First-principles data

OFR2 gives RuRhAu2 (space group I-4m2) a formation energy of 0.32 eV/atom.
optB88-vdW predicts that Ag2GaBTe4 (space group I-4) (remark: doubtful: it includes the strain energy of another functional's geometry) has a formation energy of -0.01 eV/atom.
PBEsol gives Ga3BP4 (space group P-4m2) a formation energy of -0.26 eV/atom.
rev-vdW-DF2 gives LaYSb2B2N2 (space group P4mm) (remark: doubtful: it includes the strain energy of another functional's geometry) a formation energy of -0.42 eV/atom.
r2SCAN gives In3NPAs (space group P3m1) a formation energy of -0.09 eV/atom.
optB88-vdW predicts that Rb4SnP2 (space group R-3m) has a formation energy of -0.28 eV/atom.
AM05 gives Ba2In3Sn (space group Cm) (remark: doubtful: it includes the strain energy of another functional's geometry) a formation energy of -0.51 eV/atom.
r2SCAN+D3(BJ)-ATM predicts that Ca4N2HCl (space group R-3m) has a formation energy of -1.45 eV/atom.